Computed values

Q: What does DFT (LDA) give for ordered Ge$_{0.4}$Si$_{0.6}$ [C2/m, monoclinic]?
A: The calculated band-gap energy is 0.37 eV.

Task: estimate the PBE+D3(BJ) result for Ga$_4$AlP$_4$As [Imm2, orthorhombic].
Answer: calculated band-gap energy 1.50 eV

Task: estimate the hybrid DFT (HSE06) result for a nanosheet of GeBi$_2$Te$_4$ [R$\bar{3}$m, rhombohedral] (layer number N = 1).
Answer: calculated band-gap energy 1.39 eV
Experimentally, bulk GeBi2Te4 (R-3m) has an optical gap of 0.23 eV (298 K).

Task: estimate the DFT (LDA) result for ordered Sc$_{0.75}$In$_{0.25}$N [I4/mmm, tetragonal].
Answer: calculated band-gap energy 0.53 eV

Q: What does DFT (r2SCAN) give for Ta$_2$O$_5$ (010) [Pmmn, orthorhombic] (13.1 Å thick film)?
A: The calculated band-gap energy is 1.55 eV.
As measured, bulk Ta2O5 (phase not stated) has a band gap of 3.9 eV.

Q: What does PW91 give for a (111) slab of Fe$_3$Pt (about 9 Å thick, with manganese in place of the outermost iron)?
A: The calculated band-gap energy is 0.00 eV.

Task: estimate the HSE06@PBE result for zircon-type BNbO$_4$ (110) (8.9 Å thick film).
Answer: calculated band-gap energy 4.69 eV

Task: estimate the LDA (VWN) result for a nanosheet of ZrSnS$_2$Se$_2$ [P2/m, monoclinic] (N = 2 layers).
Answer: calculated band-gap energy 0.00 eV

Task: estimate the DFT (PBE) result for YSc$_2$InN$_4$ (100) [I$\bar{4}$m2, tetragonal] (11.7 Å thick film).
Answer: calculated band-gap energy 0.88 eV

Q: What does HSE06@PBE give for CaCl2-type CaBr$_2$ [Pnnm, orthorhombic]?
A: The calculated band-gap energy is 5.86 eV.

Task: estimate the DFT (PBE) result for BaTe$_3$ [P$\bar{4}$2$_1$m, tetragonal].
Answer: calculated band-gap energy 0.67 eV

Q: What does DFT (LDA) give for In$_2$Ga$_2$AlP$_2$As$_3$ [Cm, monoclinic]?
A: The calculated band-gap energy is 0.41 eV.